BaLa2ZrO6 (space group R-3) by HSE06 -> calculated band gap 5.06 eV